{"compound": "CaMgP", "space_group": "I4/mmm", "method": "MACE-MPA-0 (machine-learned potential)", "remark": "without LO-TO splitting", "ω_max(Γ) [cm-1]": 252}
{"compound": "Pb₄SnSSe₄", "space_group": "C2/m", "system": "(100)-oriented surface, 12.3 Å film", "method": "HSE", "calculated minimum vertical band gap [eV]": 1.278}
{"compound": "VMoC", "space_group": "Pca2₁", "system": "sulfur substitutional on carbon, 1 in 8", "method": "HSE", "remark": "doubtful: it includes the strain energy of another functional's geometry", "substitution energy [eV]": 1.5}
{"compound": "TiCoSi", "space_group": "P6̄2m", "method": "SCAN", "remark": "doubtful: it includes the strain energy of another functional's geometry", "formation energy [eV atom⁻¹]": -0.8}
{"compound": "Pb3Sn2S3Se2", "space_group": "I4mm", "method": "PET-MAD-S 1.6 (machine-learned potential)", "average volume per atom [A^3/atom]": 27}
{"compound": "CaY2ZrAs4", "space_group": "P2/m", "system": "Si substituting for As (next to 1 Ca, 3 Y and 2 Zr), 1 in 16", "method": "r²SCAN", "substitution energy [eV]": 2.3}
{"compound": "CaSc₄Ni₅", "space_group": "P4/mmm", "system": "(110)-oriented surface, 4.5 Å film", "method": "r²SCAN", "surface energy σ [J/m2]": 1.2}
{"compound": "Sr₃Cu₂Zn₂As₄", "space_group": "P3̄m1", "system": "mercury substitutional on copper, 1 in 6", "method": "DFT-LDA", "remark": "doubtful: it includes the strain energy of another functional's geometry", "substitution energy [eV]": 0.4}